compound	symmetry	functional	plasma frequency [eV]	rms Fermi velocity [×10⁵ m/s]	resistivity times mean free path [×10⁻¹⁶ Ω m²]	lowest plasma frequency [eV]	highest plasma frequency [eV]	resistivity times mean free path along best axis [×10⁻¹⁶ Ω m²]
Li₃Cr₂ZrS₆	#12	r2SCAN	1.10	1.35	58.8	0.77	1.26	45.4